ZnGeN2 in Pca2_1 by r2SCAN meta-GGA -> magnetic moment 0.0 μB/atom
ScRu4Ge4 in I4/mmm by r2SCAN meta-GGA -> magnetic moment 0.0 μB/atom
Cs2PbGe in P-42c by r2SCANh -> magnetic moment 0.0 μB/atom
SrLaZnTl in P-1 by r2SCAN meta-GGA -> magnetic moment 0.0 μB/atom
Zn2Ge5N8 in Pmn2_1 by r2SCAN meta-GGA -> magnetic moment 0.0 μB/atom
Na3Ag2AuS3 in Pnma by r2SCANh -> magnetic moment 0.0 μB/atom
Ti7Pd9Sb9 in C2 by r2SCAN meta-GGA -> magnetic moment 0.0 μB/atom
Cs3KHf2O6 in P2_1/m by r2SCAN meta-GGA -> magnetic moment 0.0 μB/atom
Ba3ScGe in P4/nmm by r2SCAN meta-GGA -> magnetic moment 0.0 μB/atom
NaLiCu2O4 in P2/m by r2SCAN+U -> magnetic moment 0.0 μB/atom
Li3Ca4NbSi4 in P-43m by r2SCAN meta-GGA -> magnetic moment 0.0 μB/atom
Tl3Ti(AsO4)3 in P2_13 by r2SCAN meta-GGA -> magnetic moment 0.0 μB/atom
AgCuHgSnTe4 in I-4 by r2SCAN+rVV10 -> magnetic moment 0.0 μB/atom
Li11NiV3O10F5 in C2 by r2SCAN+U (remark: the magnetic order is undecided) -> magnetic moment 0.0 μB/atom
Sr7Mn4O13 in P21/c by r2SCAN+U -> magnetic moment 0.0 μB/atom
Ti2Nb2C3Cl2 in R-3m by vdW-DF3-opt2 -> magnetic moment 0.0 μB/atom